formula	space group	case	functional	remark	result
(100)-oriented MnP-type rhodium monoarsenide surface	-	5.6 Å thick	DFT-LDA	doubtful: it includes the strain energy of another functional's geometry	surface energy 1.95 J/m²
ordered Ga₀.₂₅Al₀.₇₅As₀.₅Sb₀.₅	P-4m2, No. 115	Sn-for-Ga substitution, sublattice concentration 1/4	HSE06 hybrid DFT	-	theoretical widest gap near the Fermi level 1.221 eV; theoretical gap between filled and empty levels 0.000 eV
Y₂PdAuAl₄	Amm2, No. 38	neutral Y-on-Al antisite (5-fold site), 32 atoms per supercell	rev-vdW-DF2	-	density of states within about 0.4 eV of the Fermi level 0.379 states/eV per atom
germanium diiodide	R-3m, No. 166	two-dimensional crystal, number of layers: 1	HISS	-	ionization potential 6.57 eV
(11-20)-oriented In₂Ga₂N₃As surface	P3m1, No. 156	3.5 Å thick	SevenNet-0 (machine-learned potential)	-	surface energy 0.43 J/m²
Y₃SnTe₂	Immm, No. 71	I-for-Te substitution, 10% I substitution	HSE06 hybrid DFT	-	density of states within about 0.4 eV of the Fermi level 0.321 states/eV per atom
Ti2TaGe6	C222	(001) surface, 20.2 Å film	r2SCAN meta-GGA	-	mean distance to the nearest neighbour 2.638 Å; distance between the film's outermost nuclei 18.27 Å; shortest distance between two atoms 2.584 Å
ordered Mg₀.₂Zn₀.₈O	Immm, No. 71	-	SevenNet-l3i5 (machine-learned potential)	-	lowest optical phonon at the zone centre (negative if imaginary) 105.4 cm⁻¹
Sc₄Sb₃Se	Cmmm, No. 65	neutral Sb-on-Sc antisite (next to 4 Sb and 2 Se), 32-atom supercell, elemental reference states	DFT (PBEsol)	-	defect formation energy 3.17 eV
FrK₂Ag₃Bi₂	R-3m, No. 166	-	DFT (PBEsol)	-	theoretical band gap 0.86 eV
HfTi₂NbN₄	P4mm, No. 99	Cr-for-Ti substitution (site 1 of 2), sublattice concentration 1/8	HSE06 hybrid DFT	-	density of states within about 0.4 eV of the Fermi level 0.312 states/eV per atom; spin polarisation near the Fermi level -5.88 %; largest spin moment on one atom 2.341 μB
Ag₂CuSn	Pmmn, No. 59	-	r2SCAN meta-GGA	-	density of states within about 0.2 eV of the Fermi level 0.275 states/eV per atom